compound & symmetry & theory & result & experiment \\
\hline
ordered Ge0.5Si0.5O2 & Cmmm & PBEsol & density 5.313 g/cm³; mean distance to the nearest neighbour 1.806 Å; lattice constant a 6.053 Å; lattice constant b 6.120 Å; lattice constant c 2.779 Å; mean distance from the Ge site to its 6 nearest neighbours 1.878 Å & - \\
WPtSi & F-43m & PBEsol & density 13.31 g/cm³; mean distance to the nearest neighbour 2.545 Å; lattice constant a 5.878 Å; mean distance from the Pt site to its 8 nearest neighbours 2.545 Å & - \\
hcp scandium & - & PBEsol & density 3.159 g/cm³; mean distance to the nearest neighbour 3.168 Å; lattice constant a 3.277 Å; lattice constant c 5.082 Å; mean distance from the Sc site to its 12 nearest neighbours 3.223 Å & density = 2.99 g/cm³ (hex), a = 3.31, c = 5.25 Å (hcp (A3)) \\
GaAl2Sb2As & I-4m2 & PBEsol & density 4.558 g/cm³; mean distance to the nearest neighbour 2.570 Å; lattice constant a 4.245 Å; lattice constant c 17.88 Å; mean distance from the Sb site to its 4 nearest neighbours 2.635 Å & - \\